1. amorphous In-Ga-Zn oxide (In:Ga:Zn = 2:1:3), Zn atom (bonded to 4 O; 3.16 Å from the defect) at an O vacancy with one H 2.2 Å away (charge -1; as H on metal; the missing O was bonded to 1 Ga and 2 Zn; the metals nearest to the vacant site are In at 1.6 Å, In at 1.8 Å, Ga at 2.5 Å, Zn at 2.6 Å and Zn at 3.2 Å): r²SCAN (remark: such values missed their lab check; a learned potential made the glass; the structure isn't a minimum in HSE06; metals trap two of the electrons, and in HSE06 such forms are almost never as stable as charge +1; includes a lasting rearrangement of the glass) ⁶⁷Zn quadrupolar coupling constant C_Q 20.4 MHz, EFG tensor asymmetry 0.57
2. wurtzite beryllium monoxide, substitutional boron impurity at the beryllium site next to hydrogen in an interstitial position, minimum-energy configuration at every charge state: HSE (remark: the pair may not be bound; not checked against measurements) (2+/0) transition level above the valence band 4.51 eV, pressure dependence of the (+2/0) level above E_V, d(E_T − E_V)/dP 3 meV/GPa, rate of change with pressure of E_C − E_T for the (+2/0) level 47 meV/GPa